First-principles data

O-deficient site (V_O) with added N close to the a-Al2O3/a-In3GaZn2O8 interface, d_int = 0.4 Å (in a-Al2O3, from interface #1) by HISS (remark: one site in one model; a metastable level in HSE06; the same calculation in HSE06 missed its lab check) -> thermodynamic charge-state transition energy (+1/0) measured from the valence band top of amorphous In3GaZn2O8 1.93 eV, thermodynamic charge-state transition energy (0/-1) measured from the valence band top of amorphous In3GaZn2O8 2.09 eV
interstitial H near the interface of amorphous HfO2 on amorphous In3GaZn2O8, 1.7 Å into the amorphous HfO2 from interface 1, bonded to 1 O at charge +1, bonded to 1 In + 1 Zn at charge -1 by HISS (remark: one site in one model; one charge is only metastable; its depth differs with its charge; the same calculation in HSE06 missed its lab check) -> thermodynamic charge-state transition energy (+1/-1) measured from the valence band top of amorphous In3GaZn2O8 3.63 eV